When the reaction O-H* + Hf(NMe2)4 → O-Hf(NMe2)3* + HNMe2 (Hf(NMe2)4 = tetrakis(dimethylamido)hafnium) at a full inhibitor layer of trimethoxy(phenyl)silane (bound by SiPh(OMe)3 + H* → SiC8H11O2* + CH4O; 2.1 per nm²) on amorphous SiO₂ with 4.1 OH per 100 Å² of surface (lateral cell area 1.45 nm², under 10 Pa of gas) is calculated with transition-state theory on HSE06-D3(BJ)//r2SCAN+rVV10 (remark: not checked against measurements; one patch of a glass that a learned potential made; the slab has a lower form; the top may be a constrained point on the way into the layer; with estimated vibrations), the log10 of the net rate per site in s⁻¹, ignoring competing reactions (150 °C) is -7.3, the log10 of the net rate per site in s⁻¹, ignoring competing reactions (250 °C) is -7.2 and the log10 of the net rate per site in s⁻¹, ignoring competing reactions (350 °C) is -7.2.